Calculated properties

Q: What does HSE06-D3(BJ)//r2SCAN+rVV10 give for the reaction SiF4(g) → SiF3* + F* (dissociative adsorption) at two neighbouring rebonded atoms at a step's foot (bare Si and bare Si) on otherwise H-terminated Si(001)-(2×1) with rebonded SB steps (surface cell area 4.73 nm²) (remark: r2SCAN+rVV10 missed its lab check on barriers)?
A: The E_a (relative to the adsorbed state) is 0.04 eV, the ΔE‡ measured from the infinitely separated reactants is 0.10 eV, the reverse activation energy is 2.30 eV and the energetic span δE, max(E_j − E_i) with state j after state i is 0.10 eV.

Task: estimate the r2SCAN-D4/SMD//B3LYP-D4 with no outer waters result for the aqueous conversion of [Cu(CH5N)(H2O)3]⁺ (roughly seesaw, singlet, ligand bound by 1 amine N) to [Cu(CH5N)(H2O)2]⁺ (T-shaped, singlet, ligand bound by 1 amine N) (balanced by liquid water; ligand, in any protonation state: methylamine) (remark: not checked against measurements).
Answer: standard Gibbs free energy change at 25 °C -6.9 kJ/mol

Q: What does ωB97M-V//ωB97X-D3(BJ) give for the gas-phase dissociation Mo(EtCp)(CO)⁻ → Mo(CO) + EtCp⁻ (remark: not checked against measurements; a ground state's spin is unsure)?
A: The energy of dissociation at 0 K is 3.14 eV.

Q: What does RPBE on r2SCAN geometries give for Zn diffusing by the vacancy mechanism in ScAl₃ (Pm3̄m) (Al-site substitutional–vacancy pair, vacancy also on the Al site) (remark: not checked against measurements; activation energies built on it missed their lab check)?
A: The barrier to long-range 3D migration is 0.92 eV and the highest saddle-point energy for solute jumps, relative to the most stable solute–vacancy pair is 0.73 eV.

Task: estimate the r2SCAN+rVV10 result for the W monomer at an A step (square microfacet) on Ru(0001) (remark: the adatom is metastable, as it's lower once it enters or rearranges the surface; the slab's magnetism may be an artefact).
Answer: step-foot site energy referenced to the terrace -1.293 eV

Q: What does PBEsol ΔSCF on r2SCAN+rVV10 geometries give for a surface Ga atom (bonded to 4 O; 4.6 Å below the adsorbate-free surface's top heavy atom) beside the adsorbed product of the step O-H* + O-Mg(C5H5)* → (O)2Mg* + CpH (earlier: MgCp2 binds at O-H and loses Cp as CpH) on amorphous InGaZnO4 with 6.9 OH per nm² (coverage 0.86 per nm²) (remark: its lab check passed, but had no case like this; one small patch, and a learned potential made the glass; the surface is metastable, as it has a lower form; its calibration, in a metal, may not carry over; the product may have lower forms)?
A: The Ga 2p3/2 binding energy (referenced to the vacuum level of the adsorbate-free surface, calibrated to one measured line) is 1121.58 eV.

Q: What does a collision-limit estimate on PBE0-D3(BJ) with Lindemann falloff give for the gas-phase reaction Mo(CH2CHCH2)Cp(CO)2 → Mo(CH2CHCH2)Cp(CO) + CO (remark: not checked against measurements; a ground state's spin is unsure)?
A: The upper bound on the rate constant as log10(k/s⁻¹), 300 °C, 100 Pa N₂ is -1.7.

Q: What does PBEsol on rescaled r2SCAN geometries give for an interstitial O atom (Oᵢ) in Al₃Ni₂ (P3̄m1) (P_H₂O = P_H₂ = 1 bar, solid solution only, compounds not considered) (remark: not checked against measurements; beyond the dilute limit, so only a formal value)?
A: The log10 of the oxygen solubility (atoms per host atom) at 100 °C is -0.6, the log10 of the oxygen solubility (atoms per host atom) at 400 °C is -1.0 and the log10 of the oxygen solubility (atoms per host atom) at 800 °C is -1.0.

Task: estimate the r2SCAN-D4//ωB97X-D3(BJ) result for the gas-phase dissociative electron attachment e⁻ + nBuSH → nPr⁻ + CH2SH (parent molecule: 1-butanethiol) (remark: not checked against measurements).
Answer: thermodynamic threshold energy at 0 K 3.31 eV

Task: estimate the HSE06 ΔSCF on r2SCAN+rVV10 geometries result for a Sn atom (in C6H17N3Sn; bonded to 3 N, and to O of the surface) of the adsorbed product of the step O-Sn(NMe2)3* + H → O-Sn(NMe2)2(NMeCH2)* + H2 (earlier: Sn(NMe2)4 binds at O-H and loses NMe2 as HNMe2) on α-cristobalite SiO₂(101) surface with 4.9 single silanol groups per nm² (adsorbed at a surface density of 0.61 × 10¹⁴ per cm²) (remark: not checked against measurements; the product may have lower forms; less sure, as electrons probably drifted into a level that the hole pulls down).
Answer: core-level Sn 3d5/2 binding-energy shift (relative to Sn bonded to 4 N in gaseous Sn(NMe2)4) 1.27 eV

Q: What does r2SCAN+rVV10 give for the ligand transfer F* + TiCl4 → Cl* + TiFCl3, which hands Cl to a top Al atom (originally bonded to 3 O and 3 F) on fluorinated α-Al2O3(0001), with 15.3 F per nm² (1.37 nm² cell) (remark: this method missed its lab check on barriers; a surface atom is also pulled from its site; the product has a lower form)?
A: The overall barrier including desorption (largest rise from any state to a later one) is 3.27 eV.

Task: estimate the transition-state theory on optB88-vdW//r2SCAN+rVV10 result for bis(cyclopentadienyl)ruthenium adsorbed on a full inhibitor layer of pyridine (bound by pyridine → C5H4N* + ½ H2; 4.7 per nm²), less one molecule per cell, on Cu (111), bare (at a gas pressure of 10 Pa, in a 1.48 nm² simulation cell) (remark: not checked against measurements; with estimated vibrations).
Answer: log10 of the equilibrium fractional coverage by the intact molecule at 250 °C, ignoring reactions -5.4

Task: estimate the r2SCAN-D4//ωB97X-D3(BJ) result for the gas-phase conversion of ScCl₃ to Sc(SiHCl₂)Cl₂ via silylation by SiH₂Cl₂ with release of HCl (remark: not checked against measurements).
Answer: ΔH_rxn at 298 K 154.4 kJ/mol

Q: What does ωB97X-D3(BJ) give for gaseous SnFI3 (name: fluorotriiodotin)?
A: The zero-point energy E_ZP is 0.111 eV, the lowest harmonic vibrational wavenumber is 51 cm-1 and the highest harmonic frequency is 633 cm-1.

Task: estimate the PBEsol on HSE06 geometries result for the model's 6 O atoms bonded to two Hf in the monoclinic HfO2 in a stack of HfO₂ (monoclinic, (001) orientation) on SiO₂ (amorphous) (remark: atoms' shifts narrowly missed their lab check; one small model of the interface).
Answer: mean initial-state O 1s binding-energy shift (relative to the mean line inside the monoclinic HfO2) -0.72 eV, lowest initial-state O 1s binding-energy shift (relative to the mean line inside the monoclinic HfO2) -0.88 eV and highest initial-state O 1s binding-energy shift (relative to the mean line inside the monoclinic HfO2) -0.54 eV

Task: estimate the r2SCAN ΔSCF on r2SCAN+rVV10 geometries result for a surface Ga atom (bonded to 3 O, and to Cl of the adsorbate; 0.1 Å below the adsorbate-free surface's top heavy atom; one of 2 alike) beside the adsorbed product of the step MoO2Cl2 → MoO2Cl* + Cl* on bare (010) face of beta-Ga₂O₃ (adsorbed at a surface density of 0.73 × 10¹⁴ per cm²) (remark: its lab check passed, but had no case like this; the surface is metastable, as it has a lower form; its calibration, in a metal, may not carry over; the product may have lower forms).
Answer: Ga 2p3/2 binding energy (referenced to the vacuum level of the adsorbate-free surface, calibrated to one measured line) 1123.77 eV

Q: What does ωB97M-V//ωB97X-D3(BJ) give for the reaction CF₃CF₂CHF₂(g) + e⁻ → CHF₂CF₂⁻(g) + CF₃(g) (parent molecule: 1,1,1,2,2,3,3-heptafluoropropane) (remark: not checked against measurements)?
A: The thermodynamic threshold energy at 0 K is 2.39 eV.

Q: What does DD-PBE0 give for H interstitial in an amorphous In-Ga mixed oxide (In:Ga = 1:2 by moles of metal) (structure 7, 180 atoms per cell, E_F = E_C, μ = ½E(H₂)) (remark: a learned potential made the glass; the activation energy is too high, to judge by measurements)?
A: The formation plus migration energy for long-range diffusion, from the lowest-energy site, charge state +1 is 0.92 eV.

Q: What does HSE06 at r2SCAN's lattice give for a Ca–Li defect pair (CaGa–LiGa) in wurtzite GaN (P6₃mc) (charge -2, Cs symmetry, local vibrational mode: the highest of 5 found about its light atoms, mainly a stretch of N-Li, in a phonon gap) (remark: its lab check passed, but had no case like this; the defect has a further local mode, which wasn't calculated; further local modes may be missing)?
A: The mode frequency (harmonic) is 496 cm-1.

Q: What does HSE give for Cu on C's site in C (Fd-3m) (charge 0, spin 3/2, about Td symmetry)?
A: The total spin population on the C atoms is 2.29 electrons and the total spin population on the Cu atoms is 0.71 electrons.

Task: estimate the ωB97M-V/SMD//B3LYP-D4 result for aqueous-phase scission of the silicon–oxygen bond in SiF₃-OSi(OH)F₂ (a molecular model for SiO₂) by the HF₂⁻ ion (3 additional explicit H₂O, etchant at 1 mol L⁻¹, associative reaction path) (remark: this method missed its lab check).
Answer: free energy of the pre-reaction complex with respect to the isolated reactants at 25 °C 11.9 kJ/mol, G_rel of the 1st TS (Si–F formation with 2-fold H transfer, 25 °C, separated reactants as reference) 12.4 kJ/mol, relative free energy ΔG of the adduct IM1 at 25 °C (separated reactants taken as zero) -38.3 kJ/mol, G(TS2) − G(separated reactants) for the Si–F bond-forming and H-transfer step at 25 °C -25.1 kJ/mol, relative Gibbs energy of the adduct INT2 (25 °C, separated reactants as zero) -52.0 kJ/mol and ΔG(TS3, Si–O cleavage + H transfer) vs. separated reactants at 25 °C -49.7 kJ/mol

Task: estimate the RPBE//rev-vdW-DF2 result for BO* on Ni/Si-terminated NiSi(111) (remark: the same calculation in rev-vdW-DF2 missed its lab check).
Answer: ΔE_f (vs. BH₃(g), H₂O(g), H₂(g)) -1.77 eV

Task: estimate the optB88-vdW//rev-vdW-DF2 result for cyclo[CH2CH2CH2CH2CH] adsorbed on Mo/Si-terminated tetragonal MoSi2(110) (remark: the same calculation in rev-vdW-DF2 missed its lab check).
Answer: formation energy referenced to gas-phase CH₄ and H₂ 3.36 eV

Q: What does HSE06 on r2SCAN+rVV10 geometries give for a free-standing (100) film of 6 cation layers cut from antipolar orthorhombic (Pbca) Hf0.5Zr0.5O2 (indexed on a 10.0 × 5.2 × 5.1 Å cell, Hf and Zr in alternate planes, 1×2 cell, bare) (remark: this method missed its lab check; the k-mesh can miss a band edge)?
A: The IP (bulk VBM, average of both sides) is 8.59 eV.

Q: What does r²SCAN give for lanthanum-doped Hf₀.₅Zr₀.₅O₂ in the polar Pca2_1 phase, La on 6.25% of cation sites with compensating V_O on 1.56% of O sites ((001) thin film under 0% epitaxial strain, equal biaxial, one Hf₁₅Zr₁₅La₂O₆₃ SQS supercell, single-domain, Cartesian 1 along the longest lattice vector of the polar cell, 3 along +P with fluorite as the zero of polarization) (remark: not checked against measurements)?
A: The e33 is -1.39 C m⁻², the e31 is -1.86 C m⁻², the e32 is -1.71 C m⁻², the e15 is -0.39 C m⁻² and the e24 is 0.61 C m⁻².

Q: What does ωB97M-V//ωB97X-D3(BJ) give for the reaction ZnCl₂(CO)(g) + e⁻ → ZnCl(CO)(g) + Cl⁻(g) (remark: not checked against measurements; a ligand is only loosely held, with no true bond)?
A: The thermodynamic threshold energy at 0 K is 0.90 eV.

Q: What does ωB97M(2)//PBE0-D3(BJ) give for the gas-phase reaction CrF3 → CrF2 + F?
A: The enthalpy of bond dissociation at 298 K is 455.6 kJ/mol.

Q: What does HSE06 on r2SCAN geometries give for cubic diamond (Fd-3m) with 1.56% substitution of C by N (dopant density 2.8×10²¹ cm⁻³) (neutral dopants in a periodic supercell, lattice constants fixed at the undoped r2SCAN values, 3m site symmetry, without SOC) (remark: not checked against measurements)?
A: The atom-projected weight of N at the conduction band edge E_C is 5.0 % and the minority-minus-majority spin splitting of the conduction band minimum (CBM) is -0.284 eV.

Q: What does r2SCAN-D4//ωB97X-D3(BJ) give for the gas-phase ion-pair dissociation e⁻ + CHF₃ → CHF₂⁺ + F⁻ + e⁻ (remark: not checked against measurements)?
A: The thermodynamic threshold energy at 0 K is 10.81 eV.

Task: estimate the r2SCAN+rVV10//rev-vdW-DF2 result for the Al(CH₃)I* → AlI* + CH₃* reaction on aluminum-terminated γ-TiAl(110) (remark: the same calculation in rev-vdW-DF2 missed its lab check; the slab's lower magnetic state isn't used).
Answer: activation barrier relative to the adsorbed reactant 0.41 eV

Task: estimate the transition-state theory on ωB97M-V//r2SCAN+rVV10 result for tetrakis(dimethylamido)hafnium adsorbed on a full inhibitor layer of methanesulfonic acid (bound by MeSO3H + OH* → CH3SO3* + H2O; 4.2 per nm²), less one molecule per cell, on amorphous HfO2 with 6.7 OH per nm² (1.19 nm² cell) (remark: not checked against measurements; one patch of a glass that a learned potential made; the reference layer relaxed to a lower form; with estimated vibrations).
Answer: Arrhenius parameter E_a of molecular desorption at 250 °C 0.89 eV, log10 of the molecular desorption rate constant in s⁻¹ at 150 °C 8.4, log10 of the molecular desorption rate constant in s⁻¹ at 250 °C 10.5 and log10 of the molecular desorption rate constant in s⁻¹ at 350 °C 11.9

Task: estimate the B2GP-PLYP-D3(BJ)//ωB97X-D3(BJ) result for gaseous Ir(O2CH) (name: (formato)iridium) (remark: not checked against measurements; a ground state's spin is unsure; spin-contaminated).
Answer: adiabatic electron affinity (rearranged anion) 2.01 eV and vertical electron detachment energy of the rearranged anion 2.34 eV